Calculated properties

* H at an interstitial site in low-density amorphous InGaZnO4, ρ = 4.75 g cm⁻³, 168-atom sample no. 6: r2SCAN + transition-state theory (remark: a learned potential made the glass; the activation energy is too high, to judge by measurements) activation energy of the defect's diffusivity (charge +1, 100 to 400 °C) 1.43 eV, log10 of the diffusivity's Arrhenius prefactor in cm²/s (charge +1, 100 to 400 °C) -1.6